InGaZnO4 in a low-density amorphous state at 5.24 g/cm³, In atom (bonded to 5 O at 2.05 to 2.18 Å), pristine structure from quench run 7 | LAK on r2SCAN geometries (remark: such values missed their lab check, which had only other elements; a learned potential made the glass) | ¹¹⁵In quadrupolar coupling constant C_Q: -193 MHz
hydroxylated α-cristobalite SiO2(101) (single silanols, 4.9 OH/nm²), surface O atom (bonded to Si, and to Zr of the adsorbate; 0.4 Å below the adsorbate-free surface's top heavy atom) beside the adsorbed product of the step O-H* + Zr(NMe2)4 → O-Zr(NMe2)3* + HNMe2, coverage = 0.61/nm2 | PBEsol ΔSCF on r2SCAN+rVV10 geometries (remark: its lab check passed, but had no case like this; the product may have lower forms) | oxygen 1s ionisation energy referred to the adsorbate-free surface's vacuum level after calibration against a single measured line: 536.27 eV | O 1s binding energy shift relative to the substrate peak: -1.67 eV